clean p(2×2) Si(100) with tilted (buckled) surface dimers and adsorbed H$_2$Se (coverage 0.85 per nm², reacted: split into SeH (on Si) and H (on Si), 1 Se-H bond opened) was studied in HSE06-D3//r²SCAN+rVV10 (remark: the same calculation in r2SCAN+rVV10 missed its lab check), where its reactive adsorption energy from the gas (negative if exothermic) equals -2.49 eV.

An ordered monolayer of the phosphonic acid C11H25O4P (R-PO(OH)2 → RPO3H* + H*, R = 11-hydroxyundecyl, H* on a surface anion) on bare monoclinic WO3(001) was studied in BEEF-vdW on rev-vdW-DF2 geometries (remark: this kind of calculation missed its lab check; at one density or more, protons moved, so the layer isn't quite the equation's product), where its packing density with the lowest energy per molecule (out of 1.84 and 3.69) equals 1.84 molecules/nm².

adsorbed CH$_3$NH$_2$ on the silicon-terminated (210) surface of HfSi (indexed with b < c < a) was studied in detailed balance with unit sticking on RPBE//rev-vdW-DF2 (remark: the same calculation in rev-vdW-DF2 missed its lab check on binding energies), where its log10 of the desorption rate constant in s⁻¹ (200 °C) equals 7.6, its log10 of the desorption rate constant in s⁻¹ (300 °C) equals 9.1 and its log10 of the desorption rate constant in s⁻¹ (400 °C) equals 10.1.

Within ωB97X-D3(BJ), gaseous In(SiH3)2⁻ (singlet, anion of: bis(silyl)indium) is found to have a zero-point energy of 1.252 eV.

Within DFT (r2SCAN), an O atom (bonded to 1 In, 1 Ga and 1 Zn; 3.53 Å from the defect) at interstitial H (charge -1; as H on metal; nearest metals Zn at 1.7 Å, Zn at 1.9 Å, Zn at 2.1 Å, Ga at 2.7 Å and Zn at 2.7 Å) in amorphous InGaZnO4 of low density (5.53 g/cm³) (remark: such values missed their lab check; a learned potential made the glass; usually not the lowest form at this charge) is found to have a quadrupole coupling C_Q of ¹⁷O of 4.43 MHz and a field-gradient asymmetry η of 0.69.

The reaction O-H* + HfCl4 → O-HfCl3* + HCl at a full inhibitor layer of ethanol (bound by EtOH + OH* → C2H5O* + H2O; 4.1 per nm²), less one molecule per cell, on amorphous TiO$_2$ with 4.1 OH/nm² (cell footprint 1.46 nm², gas pressure set to 10 Pa) was studied in transition-state theory on optB88-vdW//r²SCAN+rVV10 (remark: not checked against measurements; from a constrained structure, not a true saddle; one patch of a glass that a learned potential made; the products lie above the transition state; with estimated vibrations), where its Arrhenius activation energy of the reaction from the adsorbed state (250 °C) equals 0.76 eV, its log10 of the rate constant of the reaction from the adsorbed state in s⁻¹ (250 °C) equals 5.8 and its log10 of the reaction probability per collision (250 °C) equals 0.0.

Within RPBE//rev-vdW-DF2, CHCC* dissociation to CH* and C2* on Si-precovered, Si-terminated CoSi$_2$(111) (16.1 added atoms/nm²) (surface cell area 1.12 nm²) (remark: not checked against measurements; the products may have a lower form, or attract) is found to have a reaction energy (each species adsorbed separately) of 1.81 eV.

Within r²SCAN+rVV10, the reaction H2O(g) → O(surface) + H2(g) on Pt(111) surface carrying 1.2 adsorbed oxygen atoms per nm², with no termination before adsorption (0.80 nm² surface cell) (remark: this method missed its lab check; r2SCAN+rVV10's magnetism here may be an artefact) is found to have a mean reaction energy (from zero up to this coverage) of 1.14 eV.

Within optB88-vdW//rev-vdW-DF2, the dissociation of adsorbed CH$_2$CCCH$_2$CHC into adsorbed CH$_2$CCCHCHC and H on Ir(211) (remark: not checked against measurements) is found to have a reaction energy (each species adsorbed separately) of -0.21 eV.

Within LAK on r²SCAN geometries, an O atom (bonded to 1 In and 2 Ga; 3.35 Å from the defect) at interstitial H (charge +1; as a hydroxyl; nearest metals Ga at 2.3 Å, Zn at 2.6 Å, Ga at 2.9 Å, In at 3.1 Å and Ga at 3.2 Å) in amorphous In-Ga-Zn-O (In:Ga:Zn = 2:2:1) (remark: such values missed their lab check; a learned potential made the glass; includes a lasting rearrangement of the glass) is found to have a quadrupole coupling C_Q of ¹⁷O of 5.55 MHz.

S on As's site in zinc-blende InAs in F-43m (charge +1, no free-carrier scattering, 1e20 defects/cm³) was studied in PBEsol (partly with r²SCAN force constants) + T-matrix and Boltzmann transport (remark: the same calculation in r2SCAN missed its lab check on dopants that give free carriers; the host's gap nearly or wholly closes in this functional), where its mean phonon-defect scattering rate from the mass change alone (0.5 THz) equals 0.010 ns⁻¹, its mean phonon-defect scattering rate from the mass change alone (1 THz) equals 0.26 ns⁻¹, its mean phonon-defect scattering rate from the mass change alone (1.5 THz) equals 4.0 ns⁻¹ and its mean phonon-defect scattering rate from the mass change alone (2 THz) equals 4.1 ns⁻¹.

Within B2GP-PLYP-D3(BJ)//ωB97X-D3(BJ), the gas-phase dissociative ionization e⁻ + Te(OMe) → Te + OCH3⁺ (rearranged) + 2 e⁻ (remark: not checked against measurements) is found to have a thermochemical threshold energy at 0 K of 9.30 eV.